Calculated properties

Q: What does optB88-vdW give for cobalt-site ruthenium (site 4 of 4) in IrCo (R3m) (25% Ru) (remark: not the ground state)?
A: The DOS within ~0.4 eV of EF is 1.176 states/eV per atom, the spin polarisation near the Fermi level is -19.96 %, the net magnetic moment of the simulation cell (spin only) is 4.705 Bohr magnetons and the maximum spin magnetic moment on a single atom is 1.578 Bohr magnetons.

Q: What does DFT (LDA) give for indium-site zinc (next to 3 As and 1 Sb) in In₈As₇Sb (I4̄2m) (1 in 16)?
A: The calculated electronic gap between occupied and empty levels is 0.000 eV.

Task: estimate the DFT (PBEsol) result for cadmium-site gold in NiCd₃ (Pm3̄m) (8.33% Au).
Answer: DOS within ~0.4 eV of EF 0.452 states/eV per atom

Task: estimate the DFT (r2SCAN) result for WTi2VC4 (R3m).
Answer: formation energy -0.66 eV atom⁻¹